First-principles data

| compound | symmetry | functional | ΔEf [eV/atom] |
|---|---|---|---|
| TaNb₃C₂N₂ | #187 | PET-OMat-S (machine-learned potential) | -0.80 |